compound  symmetry  method  remark  highest optical phonon frequency at Γ [cm-1]
CuC₂P₃  #63  HSE06+D3(BJ)  doubtful: it relaxed to a cell whose proportions differ from the given one's by over 8%; without LO-TO splitting  1319